With DFT-r2SCAN, we obtain for Nd2Ni2Cd (space group P4/mbm) a hyperbolic window width of 0.00 eV and a mean ε2 over 800–2500 nm (interband only, no Drude term) of 48.
Calculations on Ba2Zn3Al (space group Fmmm) with DFT-r2SCAN yield a hyperbolic window width of 0.00 eV and a mean ε2 over 800–2500 nm (interband only, no Drude term) of 32.
With DFT-r2SCAN, we obtain for Ba2LaMg9 (space group R-3m) a hyperbolic window width of 0.00 eV and a mean ε2 over 800–2500 nm (interband only, no Drude term) of 41.
Calculations on Sr2Ag6ZnGa (space group C2/m) with DFT-r2SCAN yield a hyperbolic window width of 0.00 eV and a mean ε2 over 800–2500 nm (interband only, no Drude term) of 41.
With DFT-r2SCAN, we obtain for Y3In5 (space group Cmcm) a hyperbolic window width of 0.00 eV and a mean ε2 over 800–2500 nm (interband only, no Drude term) of 38.
Calculations on BaPd4SnAs2 (space group P4/mmm) with DFT-r2SCAN yield a hyperbolic window width of 0.00 eV and a mean ε2 over 800–2500 nm (interband only, no Drude term) of 32.
Calculations on MgZr (space group P-3m1) with DFT-r2SCAN yield a hyperbolic window width of 0.00 eV and a mean ε2 over 800–2500 nm (interband only, no Drude term) of 49.
With DFT-r2SCAN, we obtain for Pd4Zn3In2 (space group C2/m) a hyperbolic window width of 0.00 eV and a mean ε2 over 800–2500 nm (interband only, no Drude term) of 20.
Calculations on YAgZn11 (space group C2/m) with DFT-r2SCAN yield a hyperbolic window width of 0.00 eV and a mean ε2 over 800–2500 nm (interband only, no Drude term) of 44.
Calculations on Li3Pd2Ga3 (space group R3m) with DFT-r2SCAN yield a hyperbolic window width of 0.00 eV and a mean ε2 over 800–2500 nm (interband only, no Drude term) of 33.
Calculations on ScMg5Cu6 (space group Cmmm) with DFT-r2SCAN yield a hyperbolic window width of 0.00 eV and a mean ε2 over 800–2500 nm (interband only, no Drude term) of 52.
With DFT-r2SCAN, we obtain for MoSi2-type Zr2Pd a hyperbolic window width of 0.00 eV and a mean ε2 over 800–2500 nm (interband only, no Drude term) of 35.
With DFT-r2SCAN, we obtain for Lu (space group R-3m) a hyperbolic window width of 0.08 eV and a mean ε2 over 800–2500 nm (interband only, no Drude term) of 28.
With DFT-r2SCAN, we obtain for ZnIn (space group P63/mmc) a hyperbolic window width of 0.00 eV and a mean ε2 over 800–2500 nm (interband only, no Drude term) of 60.
With DFT-r2SCAN, we obtain for NbVMo (space group I4mm) a hyperbolic window width of 0.00 eV and a mean ε2 over 800–2500 nm (interband only, no Drude term) of 50.
Calculations on Ca2RhPd3Ge4 (space group P-4m2) with DFT-r2SCAN yield a hyperbolic window width of 0.00 eV and a mean ε2 over 800–2500 nm (interband only, no Drude term) of 39.